{"formula": "perovskite LaNO2Zr", "xc": "r2SCAN", "lattice vibrational free energy at 50 K [meV atom⁻¹]": 56, "lattice vibrational free energy at 100 K [meV atom⁻¹]": 54, "lattice vibrational free energy at 200 K [meV atom⁻¹]": 43, "lattice vibrational free energy at 298 K [meV atom⁻¹]": 23, "lattice vibrational free energy at 600 K [meV atom⁻¹]": -76, "lattice vibrational free energy at 1000 K [meV atom⁻¹]": -264}
{"formula": "monoclinic F8In2Zn3", "sg": "C2/m, #12", "case": "electrons", "xc": "HSE06 + spin-orbit coupling", "maximum PF/τ at 300 K [×10¹⁰ W/(m K² s)]": 14, "maximum PF/τ at 600 K [×10¹⁰ W/(m K² s)]": 40, "maximum PF/τ at 900 K [×10¹⁰ W/(m K² s)]": 65}